First-principles data

## amorphous In-Ga-Zn-O (In:Ga:Zn = 2:1:1), O atom (neighbours Ga at 1.86 Å (which has 4 O), Ga at 1.98 Å (5 O), In at 2.19 Å (6 O)), melt-quench model no. 6, without defects, 1 eV smearing, energy calibration from the experimental ZnO peak position
r²SCAN with half a core hole results
remark: not checked against measurements; a learned potential made the glass
O K-edge XANES peak height (absolute cross section, peak 1 of 4): 1.13 Mb
σ_abs at O K-edge peak 2 of 4: 1.16 Mb
photoabsorption cross-section σ at the 3rd of 4 O K-edge peaks: 0.77 Mb
absolute height of the 4th of 4 oxygen K-edge XAS peaks: 0.49 Mb

## amorphous ternary oxide containing indium and gallium in a mole ratio of 1 to 5, O atom (neighbours Ga at 1.84 Å (which has 4 O), Ga at 1.89 Å (4 O), Ga at 1.95 Å (5 O); 2.71 Å from the defect) at an O vacancy (charge 0; the missing O was bonded to 3 Ga; nearest metals Ga at 1.5 Å, Ga at 1.8 Å, Ga at 2.4 Å, Ga at 2.9 Å and In at 3.6 Å), broadening width 1 eV, energies corrected to reproduce the experimental peak in ZnO
r²SCAN with half a core hole results
remark: not checked against measurements; a learned potential made the glass
O K-edge XAS cross section at the maximum of the sole peak: 1.51 Mb

## amorphous In-Zn oxide (In:Zn = 1:2), O atom (neighbours Zn at 1.89 Å (which has 4 O), Zn at 1.90 Å (4 O), In at 2.19 Å (5 O); 3.12 Å from the defect) at an O vacancy (charge 0; the missing O was bonded to 2 In and 2 Zn; nearest metals Zn at 1.5 Å, Zn at 1.6 Å, In at 2.3 Å, In at 2.6 Å and Zn at 2.9 Å), 1 eV broadening, energy scale calibrated to ZnO's measured peak
r²SCAN with half a core hole results
remark: not checked against measurements; a learned potential made the glass
O K-edge XANES peak height (absolute cross section, peak 1 of 3): 0.99 Mb
σ_abs at O K-edge peak 2 of 3: 0.74 Mb
photoabsorption cross-section σ at the 3rd of 3 O K-edge peaks: 0.60 Mb

## amorphous ternary oxide containing indium and gallium in a mole ratio of 1 to 2, O atom (neighbours Ga at 1.84 Å (which has 4 O), In at 2.03 Å (4 O), In at 2.23 Å (4 O); 3.54 Å from the defect) at an O vacancy (charge 0; the missing O was bonded to 1 In and 2 Ga; nearest metals In at 1.6 Å, Ga at 1.7 Å, Ga at 2.4 Å, Ga at 3.2 Å and Ga at 3.7 Å), broadening width 1 eV, energies corrected to reproduce the experimental peak in ZnO
r²SCAN with a full core hole results
remark: not checked against measurements; a learned potential made the glass
O K-edge XANES peak height (absolute cross section, peak 1 of 4): 0.88 Mb
σ_abs at O K-edge peak 2 of 4: 0.74 Mb
photoabsorption cross-section σ at the 3rd of 4 O K-edge peaks: 0.76 Mb
absolute height of the 4th of 4 oxygen K-edge XAS peaks: 0.56 Mb

## amorphous In-Ga-Zn oxide (In:Ga:Zn = 1:4:1), O atom (neighbours Ga at 1.87 Å (which has 4 O), Ga at 2.04 Å (6 O), In at 2.08 Å (5 O)), defect-free, quenched sample 2, 1 eV broadening, energy scale calibrated to ZnO's measured peak
r²SCAN with a full core hole results
remark: not checked against measurements; a learned potential made the glass
O K-edge XANES peak height (absolute cross section, peak 1 of 3): 1.17 Mb
σ_abs at O K-edge peak 2 of 3: 0.67 Mb
photoabsorption cross-section σ at the 3rd of 3 O K-edge peaks: 0.44 Mb

## amorphous In-Ga-Zn-O (In:Ga:Zn = 3:2:1), O atom (of a hydroxyl; neighbours Ga at 2.04 Å (which has 5 O), In at 2.22 Å (6 O), In at 2.41 Å (6 O); H at 0.972 Å; 0.97 Å from the defect) at interstitial H (charge +1; as a hydroxyl; nearest metals Ga at 2.5 Å, In at 2.6 Å, In at 2.8 Å, In at 3.1 Å and In at 3.3 Å), broadening width 1 eV, energies corrected to reproduce the experimental peak in ZnO
r²SCAN with half a core hole results
remark: not checked against measurements; a learned potential made the glass
O K-edge XANES peak height (absolute cross section, peak 1 of 3): 1.22 Mb
σ_abs at O K-edge peak 2 of 3: 1.14 Mb
photoabsorption cross-section σ at the 3rd of 3 O K-edge peaks: 0.95 Mb

## amorphous In-Ga-Zn-O (In:Ga:Zn = 1:3:2), O atom (neighbours Ga at 1.87 Å (which has 4 O), Zn at 1.88 Å (3 O), In at 2.07 Å (5 O); 3.83 Å from the defect) at an O vacancy (charge 0; the missing O was bonded to 2 In, 1 Ga and 1 Zn; nearest metals In at 1.8 Å, Zn at 1.9 Å, In at 2.3 Å, Zn at 3.2 Å and Ga at 3.2 Å), broadening width 1 eV, energies corrected to reproduce the experimental peak in ZnO
LAK with a full core hole on r²SCAN geometries results
remark: not checked against measurements; a learned potential made the glass; includes a lasting rearrangement of the glass
O K-edge XANES peak height (absolute cross section, peak 1 of 3): 0.99 Mb
σ_abs at O K-edge peak 2 of 3: 0.70 Mb
photoabsorption cross-section σ at the 3rd of 3 O K-edge peaks: 0.46 Mb

## amorphous Ga-Zn oxide (Ga:Zn = 1:2), O atom (of a hydroxyl; neighbours Ga at 1.87 Å (which has 4 O), Zn at 2.08 Å (4 O), Zn at 2.20 Å (4 O); H at 0.974 Å; 0.97 Å from the defect) at interstitial H (charge +1; as a hydroxyl; nearest metals Zn at 2.5 Å, Ga at 2.5 Å, Zn at 2.6 Å, Zn at 2.9 Å and Zn at 3.1 Å), 1 eV broadening, energy scale calibrated to ZnO's measured peak
r²SCAN with half a core hole results
remark: not checked against measurements; a learned potential made the glass
O K-edge XAS cross section at the maximum of the sole peak: 1.53 Mb